Computed values

r2SCAN+rVV10 with independent particles and HSE06's gap, where absorption reaches 1 per μm gives KPZn (P6₃/mmc, #194) a photon energy at which absorption reaches 1 per μm of 1.81 eV.
r2SCAN+rVV10 with independent particles and HSE06's gap, where absorption reaches 1 per μm gives AgI₂ (P2₁/c, #14) (remark: by direct transitions alone, 0.47 eV above the indirect gap) a photon energy at which absorption reaches 1 per μm of 2.04 eV.
r2SCAN+rVV10 with independent particles and HSE06's gap, where absorption reaches 1 per μm gives Ca₃PSb (Pm3̄m, #221) a photon energy at which absorption reaches 1 per μm of 1.28 eV.
r2SCAN with independent particles and r2SCAN's gap, where absorption reaches 1 per μm predicts that AsGaHgS (R3m, #160) (gap: own, wavelength: 589, thickness: 500) has a photon energy at which absorption reaches 1 per μm of 0.59 eV.
r2SCAN+rVV10 with independent particles and r2SCAN+rVV10's gap, where absorption reaches 1 per μm predicts that In2ZrBr6 (Fm-3m) (remark: by direct transitions alone, 0.32 eV above the indirect gap) has a photon energy at which absorption reaches 1 per μm of 3.04 eV.
r2SCAN with independent particles and HSE06's gap, where absorption reaches 1 per μm predicts that O₅SeTi (Pnma, #62) has a photon energy at which absorption reaches 1 per μm of 3.85 eV.
r2SCAN+rVV10 with independent particles and HSE06's gap, where absorption reaches 1 per μm gives B₆NbO₁₂Rb (R3̄c, #167) (gap: HSE06, wavelength: 196, thickness: 500) a photon energy at which absorption reaches 1 per μm of 5.74 eV.
an independent-particle absorption spectrum (r2SCAN+D4, shifted to HSE06's gap) predicts that HfS₃Se₃Ti₂ (R3, #146) (remark: by direct transitions alone, 0.51 eV above the indirect gap) has a photon energy at which absorption reaches 1 per μm of 1.13 eV.